## NaLi2WO4 (I-42m)
RPA@r2SCAN results
formation energy: -2.1 eV atom⁻¹

## Mn2S3 (R-3c)
HSE06 results
maximum site-projected spin moment: 3.445 μB

## KS (Fm-3m)
LDA results
DOS within ~0.2 eV of E_F: 3.546 states/eV per atom
average Fermi velocity: 1.144 10⁵ m/s

## P13C2 (R-3m)
PBEsol results
average volume per atom: 16 Å³ per atom